Simulation summary

1. zinc-blende GaP [F-43m], S on P's site next to a vacancy of Ga, charge -1, spin 1/2, about Cs symmetry, nucleus: P with 3 Ga at 2.33 to 2.37 Å, with the most spin, mean of 2 alike: DD-PBE0 on HSE06 geometries atomic spin population (Voronoi partitioning) 0.308 electrons
2. tantalum at a Σ7 (321)[-111] symmetrical tilt grain boundary in face-centered cubic iridium, substituted for Ir, areal solute concentration 3.62 atoms/nm²: r2SCAN meta-GGA nearest-neighbour Ta–Ir spacing (minimum) 2.62 Å, net atomic charge of the Ta solute from Bader analysis 1.77 e, extra boundary-normal displacement of the grains compared with the clean boundary (positive = expansion) 0.06 Å